Within HSE06, H_i point defect near the interface of a-Al₂O₃ on a-InGa₃Zn₂O₈ (0.6 Å inside a-Al₂O₃ from interface 1, O coordination number 1 (q = +1) and 2 (q = -1)) (remark: one site in one model; one charge is only metastable; the H stays a proton, with its electrons on the stack's own atoms; this method missed its lab check; includes rebonding) is found to have a charge transition level above the a-InGa₃Zn₂O₈ VBM for 0 → +1, at the fixed geometry of the initial charge state of 0.67 eV, an E_relax after vertical transition (0 → +1) of 4.53 eV and a ΔQ (+1/0) of 17.9 amu^½ Å.